DFT results

Within r²SCAN, He_i in nickelphosphide (Ni3P) (remark: in a cell of 32 atoms) is found to have a binding energy Eb of one inserted He atom of -3.91 eV and a volume occupied by a single inserted He atom of 7.1 Å³.

He_i in CrLa2MgO6 [P-1] was studied in r²SCAN (remark: in a cell of 20 atoms), where its binding energy Eb of one inserted He atom equals -1.99 eV and its volume occupied by a single inserted He atom equals 6.6 Å³.

Within r²SCAN, He_i in orthorhombic Ru2Si3 is found to have a binding energy Eb of one inserted He atom of -3.08 eV, a volume occupied by a single inserted He atom of 5.8 Å³ and a change in total magnetization of the cell upon insertion of one He atom of 0.00 μ_B.

Within r²SCAN, interstitial He in Sc3C4 [P4/mnc] is found to have a binding energy Eb of one inserted He atom of -2.04 eV, a volume occupied by a single inserted He atom of 7.0 Å³ and a change in total magnetization of the cell upon insertion of one He atom of 0.00 μ_B.

Interstitial He in HfPd6Sn [P4/mmm] was studied in r²SCAN (remark: in a cell of 16 atoms), where its binding energy Eb of one inserted He atom equals -3.85 eV and its volume occupied by a single inserted He atom equals 11.4 Å³.

He_i in Ag3Mg5 [P4/mmm] was studied in r²SCAN (remark: in a cell of 16 atoms), where its binding energy Eb of one inserted He atom equals -2.07 eV and its volume occupied by a single inserted He atom equals 16.1 Å³.

He_i in CGaZr2 MAX phase was studied in r²SCAN, where its binding energy Eb of one inserted He atom equals -1.32 eV, its volume occupied by a single inserted He atom equals 4.2 Å³ and its change in total magnetization of the cell upon insertion of one He atom equals 0.00 μ_B.

Interstitial He in Sc3S4 [I4/mmm] was studied in r²SCAN, where its binding energy Eb of one inserted He atom equals -0.54 eV, its volume occupied by a single inserted He atom equals 3.0 Å³ and its change in total magnetization of the cell upon insertion of one He atom equals 0.00 μ_B.

Within r²SCAN, He_i in CS2Sc3 [Immm] is found to have a binding energy Eb of one inserted He atom of -2.55 eV, a volume occupied by a single inserted He atom of 8.6 Å³ and a change in total magnetization of the cell upon insertion of one He atom of 0.00 μ_B.

Within r²SCAN, interstitial He in Pd4Ge [P-1] is found to have a binding energy Eb of one inserted He atom of -2.72 eV, a volume occupied by a single inserted He atom of 14.6 Å³ and a change in total magnetization of the cell upon insertion of one He atom of 0.00 μ_B.

He_i in As3Ni2Ti4 [Amm2] was studied in r²SCAN, where its binding energy Eb of one inserted He atom equals -3.12 eV, its volume occupied by a single inserted He atom equals 8.2 Å³ and its change in total magnetization of the cell upon insertion of one He atom equals 0.00 μ_B.

Within r²SCAN, interstitial He in MgZr2N3 [Pnma] is found to have a binding energy Eb of one inserted He atom of -3.41 eV, a volume occupied by a single inserted He atom of 5.4 Å³ and a change in total magnetization of the cell upon insertion of one He atom of 0.00 μ_B.

He_i in Al2Pd5Si [Pbam] was studied in r²SCAN, where its binding energy Eb of one inserted He atom equals -3.41 eV, its volume occupied by a single inserted He atom equals 15.7 Å³ and its change in total magnetization of the cell upon insertion of one He atom equals 0.00 μ_B.

Within r²SCAN, He_i in GdNaO8Pd6 [Pm-3] (remark: in a cell of 16 atoms) is found to have a binding energy Eb of one inserted He atom of -1.64 eV and a volume occupied by a single inserted He atom of 4.8 Å³.

He_i in BPd5 [P2_1/c] was studied in r²SCAN, where its binding energy Eb of one inserted He atom equals -3.05 eV, its volume occupied by a single inserted He atom equals 9.4 Å³ and its change in total magnetization of the cell upon insertion of one He atom equals 0.00 μ_B.

He_i in Mg6Zn7 [R-3m] was studied in r²SCAN, where its binding energy Eb of one inserted He atom equals -2.11 eV, its volume occupied by a single inserted He atom equals 14.2 Å³ and its change in total magnetization of the cell upon insertion of one He atom equals 0.00 μ_B.

He_i in Al4C4Zr [P-3m1] was studied in r²SCAN (remark: in a cell of 54 atoms), where its binding energy Eb of one inserted He atom equals -1.82 eV and its volume occupied by a single inserted He atom equals 3.1 Å³.

Within revTPSS, He_i in C4NbZr3 [R-3m] is found to have a binding energy Eb of one inserted He atom of -4.31 eV, a volume occupied by a single inserted He atom of 4.9 Å³ and a change in total magnetization of the cell upon insertion of one He atom of 0.00 μ_B.

Within r²SCAN, interstitial He in Hf3ZrN2 [C2/m] is found to have a binding energy Eb of one inserted He atom of -2.40 eV, a volume occupied by a single inserted He atom of 3.2 Å³ and a change in total magnetization of the cell upon insertion of one He atom of 0.00 μ_B.

Interstitial He in PtO [P42/mmc] was studied in r²SCAN (remark: in a cell of 16 atoms), where its binding energy Eb of one inserted He atom equals -1.83 eV and its volume occupied by a single inserted He atom equals 4.4 Å³.

He_i in OZr3 [R32] was studied in r²SCAN, where its binding energy Eb of one inserted He atom equals -2.47 eV, its volume occupied by a single inserted He atom equals 5.8 Å³ and its change in total magnetization of the cell upon insertion of one He atom equals 0.00 μ_B.

Within r²SCAN, He_i in Pt10Zr7 [Cmce] is found to have a binding energy Eb of one inserted He atom of -2.53 eV, a volume occupied by a single inserted He atom of 6.2 Å³ and a change in total magnetization of the cell upon insertion of one He atom of 0.00 μ_B.

He_i in CGaHf3 [Cmcm] was studied in r²SCAN, where its binding energy Eb of one inserted He atom equals -2.69 eV, its volume occupied by a single inserted He atom equals 4.6 Å³ and its change in total magnetization of the cell upon insertion of one He atom equals 0.00 μ_B.

Within LDA, He_i in Hf2InN [P6_3/mmc] is found to have a binding energy Eb of one inserted He atom of -2.77 eV, a volume occupied by a single inserted He atom of 4.8 Å³ and a change in total magnetization of the cell upon insertion of one He atom of 0.00 μ_B.